* MnSb2Se4 (P-1), neutral Mn vacancy (site 2 of 2), 28-atom cell: rVV10 (remark: not the ground state; doubtful) degree of spin polarisation around E$_{F}$ 84.02 %